r²SCAN run on In-Ga-Zn oxide (amorphous, 2:1:2 metal atomic ratio), O atom (bonded to 3 In at 2.07 to 2.16 Å), quenched structure 2, no defects (remark: such values missed their lab check; a learned potential made the glass) finished: ¹⁷O quadrupole coupling C_Q (eQV_zz/h) = 4.92 MHz, asymmetry η_Q of the quadrupole coupling tensor = 0.37
RPBE//rev-vdW-DF2 run on CO2 adsorbed on Ru(0001) precovered with 9.8 CO per nm², 1.02 nm² cell (remark: the same calculation in rev-vdW-DF2 missed its lab check on clean surfaces) finished: E_ad (negative = bound) = 0.27 eV
LAK on r²SCAN geometries run on amorphous indium gallium oxide with an atomic In:Ga ratio of 3:1, O atom (bonded to 4 In; to 3 In without the defect; 2.66 Å from the defect) at an O vacancy holding two H (charge +2; as one H on metal and a hydroxyl; the missing O was bonded to 3 In; nearest metals In at 1.8 Å, In at 2.2 Å, In at 2.3 Å, In at 3.7 Å and In at 3.7 Å) (remark: such values missed their lab check; a learned potential made the glass) finished: ¹⁷O quadrupole coupling C_Q (eQV_zz/h) = 1.14 MHz
transition-state theory on optB88-vdW//r²SCAN+rVV10 run on amorphous Si3N4 with 4.3 NH2 and 4.3 NH per nm², reaction N-H* + MoO2Cl2 → N-MoO2Cl* + HCl at a full inhibitor layer of HCOOH (bound by HCOOH + NH2* → CHO2* + NH3; 4.3 per nm²), 1.16 nm² cell, gas at 10 Pa (remark: not checked against measurements; an unconfirmed saddle; its edge-sharing tetrahedra may be unusually reactive; one patch of a glass that a learned potential made; the separated products may be too high; the slab has a lower form; with estimated vibrations) finished: common logarithm of the net per-site reaction rate in s⁻¹ at 250 °C, competition from other reactions ignored = -3.0, common logarithm of the net per-site reaction rate in s⁻¹ at 400 °C, competition from other reactions ignored = -2.4, common logarithm of the net per-site reaction rate in s⁻¹ at 550 °C, competition from other reactions ignored = -2.0